## Ti3NbC2N2 (Cmmm), neutral N_C, 32-atom cell, from the pure elements
r2SCAN+SOC results
remark: doubtful: it includes the strain energy of another functional's geometry
energy of formation: -1.45 eV